First-principles data

Within HSE06@PBE, a (11-20)-oriented Al2 C1 Te1 surface (R3m, rhombohedral) (7.3 Å film) is found to have a computed direct gap Eg,dir of 1.658 eV.